compound & symmetry & theory & electronic permittivity by r2SCAN \\
\hline
CaGe₂O₅ & Pbam, #55 & r2SCAN & 3.64 \\
MgHgZn₂S₄ & I4̄2m, #121 & r2SCAN & 5.51 \\
Y₃NbO₇ & C222₁, #20 & r2SCAN & 4.37 \\
ordered Ga₀.₂₅Al₁.₇₅O₃ & R3̄, #148 & r2SCAN & 3.16 \\
Bi2Ge3O9 & P63/m & r2SCAN & 3.81 \\
HfZr₂N₄ & Cmcm, #63 & r2SCAN & 11.10 \\
SiSeS & P2₁/c, #14 & r2SCAN & 4.95 \\
Mg2NbN3 & C2/m & r2SCAN & 8.35 \\
thortveitite-type yttrium pyrosilicate & - & r2SCAN & 3.06 \\
AgIn₂AsS₂ & Cm, #8 & r2SCAN & 8.74 \\
TlAsO₂ & Cc, #9 & r2SCAN & 4.74 \\
NaSrZrSbO₆ & F4̄3m, #216 & r2SCAN & 3.80 \\